Simulation summary

Nb4FeRu5 (C2/m, monoclinic), recoil-free γ-ray resonance absorption by ruthenium-99 by r2SCAN meta-GGA => mean isomer shift against Ru metal 0.00 mm/s
Cs3Sr2Br4Cl3 (Imm2, orthorhombic) by r²SCAN+rVV10 => mean Bader basin volume (Cs) 42.5 Å³, mean Bader basin volume (Sr) 18.0 Å³, mean Bader basin volume (Br) 46.4 Å³, mean Bader basin volume (Cl) 37.4 Å³